{"formula": "monoclinic (P21/c) Hf0.5Zr0.5O2 with Ca on 3.12% of the cation sites and compensating vacancies on 1.56% of the O sites", "case": "clamped to the polar phase's (001) plane at 0% biaxial strain, in its own lowest orientation, one quasi-random Zr16Hf15CaO63 cell", "xc": "r²SCAN+rVV10", "mean net Bader charge of Ca [e]": 1.57, "mean net Bader charge of Hf [e]": 2.72, "mean net Bader charge of Zr [e]": 2.68, "mean net Bader charge of O [e]": -1.35}